Calculations on In2CrF6 (C2/m) with r²SCAN+U+rVV10 yield a formation energy per atom of -2.56 eV per atom.